Computed values

We ran DFT-PBEsol on Ba2SrCaSe4 (P2/m) and found that its hole mass (harmonic mean over directions) is 0.442 m_e, its shear modulus (Hill average) is 25.88 GPa, its Young's modulus (Hill average) is 64.86 GPa, its Poisson's ratio (Hill average) is 0.253, its longitudinal speed of sound in a polycrystal is 4.048 km/s and its transverse speed of sound in a polycrystal is 2.327 km/s. We ran DFT (LDA) on As incorporated on the Zn sublattice (As(Zn)) (site 2 of 3) in 6H-ZnS (sublattice concentration 1/24) (remark: doubtful: it includes the strain energy of another functional's geometry) and found that its substitution energy is 3.86 eV. We ran rev-vdW-DF2 on a neutral Pt vacancy (V(Pt)) in PtAgCu3 (No. 107) (relative to the pure elements, supercell of 45 atoms) (remark: doubtful: it includes the strain energy of another functional's geometry) and found that its defect formation energy is 1.34 eV. When ordered Ga0.4Al0.6N (No. 160) is calculated with DFT (r2SCAN), the lattice constant a is 3.126 Å and the lattice constant c is 38.29 Å. We ran DFT (r2SCAN) on a neutral H interstitial in Fe9PtPdNi (Amm2) (24-atom cell, from the pure elements) (remark: doubtful: it includes the strain energy of another functional's geometry) and found that its defect formation energy is 0.35 eV. When a sheet of WMoS4 (Cmm2) (3 layers) is calculated with BEEF-vdW, the ionization energy is 5.64 eV. When RuPd3Ge4 (Pm) is calculated with DFT (r2SCAN), the density of states within about 0.4 eV of the Fermi level is 0.319 states/eV per atom. When Se incorporated on the C sublattice (Se(C)) in 2H-SiC (sublattice concentration 1/36) is calculated with DFT (LDA) (remark: doubtful: it includes the strain energy of another functional's geometry), the substitution energy is 5.48 eV.